First-principles data

1. LaIrSn3 [I4mm], (100) surface, 7.1 Å film: HSE12s work function 4.20 eV
2. Hf4NbN4 [I4/m], (001) surface, 6.8 Å film: GGA-PBEsol work function 3.04 eV
3. In3Ga2As3Sb2 [Imm2], (010) surface, 6.5 Å film: r2SCAN+D3(BJ) (remark: doubtful) work function 4.55 eV
4. tetragonal MgMnSi(100) surface [P4/nmm], film 3.8 angstroms in thickness: r²SCAN (remark: doubtful) work function 3.95 eV
5. Sn2S3, P substituting for S (2-fold site) in a sheet, 1 in 18: r²SCAN work function 5.34 eV
6. tetragonal CoAgAl2(100) surface [I-4m2], film 7.3 angstroms in thickness: GGA-PBEsol work function 4.34 eV
7. TiTa2Nb6 [C2/m], (001) surface, 20.1 Å film: GGA-PBEsol work function 3.97 eV
8. trigonal Hf3NbAl2(10-10) surface [P-3m1], film 8.3 angstroms in thickness: vdW-DF-cx work function 3.54 eV
9. tetragonal Au8Al(101) surface [I4/mmm], film 3.6 angstroms in thickness: HSE (remark: doubtful) work function 5.07 eV
10. monoclinic Au2Ag7Ga2(010) surface [C2/m], film 12.0 angstroms in thickness: GGA-PBEsol work function 4.59 eV
11. VNi3 [Pmmn], (100) surface, 8.1 Å film: GGA-PBEsol work function 5.06 eV
12. tetragonal TaNbSn(100) surface [I4mm], film 7.0 angstroms in thickness: GGA-PBEsol work function 4.07 eV
13. monoclinic Ta2Mo2C3(001) surface [C2/m], film 15.6 angstroms in thickness: r²SCAN work function 3.89 eV
14. LaIr4B4 [P42/n], (001) surface, 5.9 Å film: MS0 work function 4.31 eV
15. L21 TiRu2Ge(110) surface, film 10.6 angstroms in thickness: r2SCAN+SOC work function 4.34 eV
16. cubic cadmium oxide(001) surface [Fm-3m], film 21.2 angstroms in thickness: SOGGA (remark: doubtful) work function 4.86 eV
17. tetragonal VAu3(110) surface [P4/nmm], film 11.0 angstroms in thickness: r²SCAN work function 4.82 eV
18. tetragonal Rh4Cu(110) surface [I4/m], film 8.4 angstroms in thickness: HISS work function 4.50 eV
19. hexagonal Ba2SrAu6(10-10) surface [P6/mmm], film 14.3 angstroms in thickness: HISS work function 3.11 eV
20. tetragonal Ba2LaAu(110) surface [P4mm], film 8.3 angstroms in thickness: HSEsol+SOC work function 2.34 eV
21. RuCuO4, (010) film, about 9 Å thick ({100} on the underlying tetragonal axes), with Se for the outermost O: HSE work function 5.88 eV
22. cubic Ti2MnFe(110) surface [Fm-3m], film 8.3 angstroms in thickness: DFT-LDA work function 4.75 eV
23. orthorhombic Nb4Ni(010) surface [Fmmm], film 8.6 angstroms in thickness: r²SCAN work function 4.24 eV
24. tetragonal TaRuAu(110) surface [I4mm], film 7.0 angstroms in thickness: HSE (remark: doubtful) work function 4.86 eV
25. Pt5Cu [C2/m], (100) surface, 11.6 Å film: r²SCAN work function 5.78 eV
26. Pd2PtSn2 [Cmc21], (100) surface, 8.6 Å film: HISS work function 4.70 eV
27. trigonal Zn2InSb2(10-11) surface [P-3m1], film 13.4 angstroms in thickness: HSE work function 4.36 eV
28. Pt2Ni2Cu5Al [C2], (100) surface, 4.2 Å film: r²SCAN work function 5.00 eV
29. orthorhombic MnFe2Ni3(010) surface [Amm2], film 3.4 angstroms in thickness: DFT-LDA work function 4.37 eV
30. rhombohedral HfTiV2N4(11-20) surface [R3m], film 6.0 angstroms in thickness: MGGAC work function 3.42 eV
31. ScNbGe, slab cut parallel to the (001) plane, film thickness ~7 Å, plane indexed on the ordered lattice: r²SCAN work function 2.37 eV
32. tetragonal Zr5Fe4Co(110) surface [P4/mmm], film 8.8 angstroms in thickness: r²SCAN work function 4.12 eV